Computed values

At the LDA level, BaAgZn6 (space group P4/mmm) shows a volume of 18.6 Å³ per atom.
According to r2SCAN+D3(BJ), NOCl (space group No. 62) has a volume of 18.0 Å³ per atom.
According to HSE06, ScTiNb2Si2 (space group No. 46) has a volume of 17.2 Å³ per atom.
According to PET-MAD-S 1.6 (machine-learned potential), MgLi2SiTe4 (space group No. 121) has a volume of 30.2 Å³ per atom.
According to PET-OMAD-S (machine-learned potential), As4PbS8 (space group No. 216) (at 4.5 GPa) has a volume of 21.4 Å³ per atom.
At the PBEsol level, La3MnSb5 (space group No. 193) shows a volume of 26.3 Å³ per atom.
At the WC level, AuBi2F8 (space group No. 12) shows a volume of 13.9 Å³ per atom.
At the rev-vdW-DF2 level, PtNiF2 (space group No. 166) (+3.6% biaxial strain in the (0001) plane) shows a volume of 14.9 Å³ per atom.